Calculated properties

formula; functional; result
P4/mmm Ba2Nb5O9(001) on Fm-3m TiN(100); r2SCAN+rVV10; "separation work 2.70 J/m²; shortest interatomic distance across the interface 2.09 Å; ΔΦ (Ba2Nb5O9 relative to TiN) 0.463 eV"
hexagonal SrAg5(0001)/hexagonal LiPd(0001); r2SCAN+rVV10; "separation work 2.43 J/m²; shortest interatomic distance across the interface 2.61 Å; ΔΦ (SrAg5 relative to LiPd) -1.61 eV"